aqueous half-reaction [VOCl(OH)(H2O)3]⁺ + e⁻ ⇌ [VOCl(OH)(H2O)2] + H2O / r²SCAN-D4/SMD//B3LYP-D4 with no outer waters and a literature proton hydration energy (remark: the same calculation in ωB97M-V/SMD missed its lab check; the method's mean absolute error on like measurements is 0.26 V) / standard potential E° vs. SHE 0.83 V
aqueous half-reaction [Fe(NO3)(H2O)5]²⁺ + e⁻ ⇌ [Fe(NO3)(H2O)5]⁺, ligand, in any protonation state: nitrate / ωB97M-V/SMD//B3LYP-D4 with no outer waters and a literature proton hydration energy (remark: this method missed its lab check; the method's mean absolute error on like measurements is 0.49 V) / standard potential E° vs. SHE 1.79 V
aqueous half-reaction [Fe(C2H7O7P2)(OH)(H2O)4]⁺ + e⁻ ⇌ [Fe(C2H6O7P2)(H2O)4] + H2O, ligand, in any protonation state: 1-hydroxyethane-1,1-diphosphonate / LC-ωPBE-D3(BJ)/SMD//B3LYP-D4 with no outer waters and a literature proton hydration energy (remark: the same calculation in ωB97M-V/SMD missed its lab check; the method's mean absolute error on like measurements is 0.44 V) / standard potential E° vs. SHE 1.38 V
the aqueous half-reaction [WO2(OH)2(H2O)2] + H⁺ + e⁻ ⇌ [WO(OH)3(H2O)2] / r²SCAN-D4/SMD//B3LYP-D4 with no outer waters (remark: the same calculation in ωB97M-V/SMD missed its lab check; the method's mean absolute error on like measurements is 0.26 V) / standard potential E° vs. SHE -0.89 V